InAlO₃(101̄0) surface (P6₃/mmc), 8.5 Å thick layer / DFT-LDA / electron affinity 4.80 eV
CdCl₂ (R3̄m), two-dimensional crystal, 2-layer slab / r2SCAN meta-GGA / electron affinity 3.90 eV
In₂PSb, (112̄0) slab, parent-cubic {110} orientation, with a thickness of about 9 Å / DFT (PBE) / electron affinity 4.01 eV
ZnTiO₂Cl₂, two-dimensional crystal / DFT-LDA (remark: doubtful) / electron affinity 5.64 eV
Cd₃Se₂Te(112̄0) surface (P3m1), 8.8 Å thick layer / DFT (PBE) / electron affinity 4.09 eV
BN(110) surface (F4̄3m), 6.4 Å thick layer / HSE03 / electron affinity 3.97 eV; vs expt.: BN (cubic, F-43m): electron affinity -0.3 eV
In₂SeS (R3m), two-dimensional crystal, 2-layer slab / BLYP+D3(BJ) (remark: doubtful) / electron affinity 4.80 eV
ScInN₂(110) surface (P4/mmm), 9.1 Å thick layer / LAK / electron affinity 3.28 eV
In₂GaAlAs₃P(010) surface (Cm), 10.3 Å thick layer / DFT (PBE) / electron affinity 4.04 eV
Zr₃TiS₈, two-dimensional crystal / SCAN / electron affinity 5.54 eV
CdTeMoO₆ (P4̄2₁m), two-dimensional crystal, 1-layer / HSE06@PBE / electron affinity 4.22 eV
Sb₂Te₃ (R3̄m), two-dimensional crystal, 1-layer / PBE+D3(BJ) / electron affinity 4.13 eV
α-cristobalite SiO₂(001) surface (P4₁2₁2), 8.9 Å thick layer / PW91 / electron affinity 4.68 eV; vs expt.: SiO2 (amorphous): electron affinity 0.9 eV (300 K, approximate)
scheelite ZrGeO₄(001) surface, 10.5 Å thick layer / r2SCAN meta-GGA / electron affinity 3.39 eV
Sn₃SSe₅, two-dimensional crystal / r2SCAN meta-GGA (remark: doubtful) / electron affinity 5.15 eV
1T-HfSe₂, two-dimensional crystal, 4-layer slab / rev-vdW-DF2 / electron affinity 5.21 eV
LaSbO₄(010) surface (Pbcn), 19.4 Å thick layer / DFT (PBE) / electron affinity 2.46 eV
3R-MoS₂ (R3m), two-dimensional crystal, 3-layer slab / HSE06@PBE (remark: doubtful) / electron affinity 3.98 eV; vs expt.: MoS2 (P63/mmc): electron affinity 4 eV
Hf₃Se₅S, two-dimensional crystal / HSE06 hybrid DFT / electron affinity 4.80 eV
MoSeS (C2/m), two-dimensional crystal, 1-layer / HSE06@PBE / electron affinity 3.47 eV
Sb2STe2 (R3m), sheet, 2 layers / r2SCAN+rVV10 (remark: doubtful) / electron affinity 3.87 eV
InP, (110) film, about 8 Å thick / PW91 / electron affinity 4.09 eV
InGaSeTe, two-dimensional crystal / r2SCAN+rVV10 (remark: doubtful) / electron affinity 4.37 eV
HfSSe (P6₃mc), two-dimensional crystal, 3-layer slab / vdW-DF-cx (remark: doubtful) / electron affinity 5.75 eV
BaPbSn₂S₄(010) surface (C2/m), 6.3 Å thick layer / DFT (PBEsol) / electron affinity 3.26 eV
InAlN₂(112̄0) surface (P3m1), 8.3 Å thick layer / DFT (PBE) / electron affinity 4.24 eV
diamond cubic Si (Fd-3m), (001) surface, 8.2 Å film, hydrogen-capped / HSE06@PBE / electron affinity 3.36 eV
ferroelectric LiNbO3 (R3c), (11-20) surface, 7.6 Å film / optB86b-vdW / electron affinity 4.60 eV; vs expt.: LiNbO3 (R3c): electron affinity 1.5 eV
beta-TaNO (P21/c), (001) surface, 10.3 Å film / HSE06@PBE / electron affinity 4.55 eV
Cs₂TeCl₆(111) surface (Fm3̄m), 5.8 Å thick layer / DFT-LDA / electron affinity 3.72 eV
ZrSiC₂(101̄0) surface (P6₃mc), 5.7 Å thick layer / DFT (PBE) / electron affinity 2.92 eV
Nb2AsP (Imm2), (010) surface, 3.4 Å film / DFT (PBEsol) / electron affinity 4.86 eV